Computed values

We ran DFT (r2SCAN) on the (001) surface of FePd2Ga7 in I4/mmm and found that its γ_surf is 1.02 J/m2.
When Ag2PbCdTe4 in I-4 is calculated with r²SCAN+rVV10, the V/N is 34.1 Å3/atom.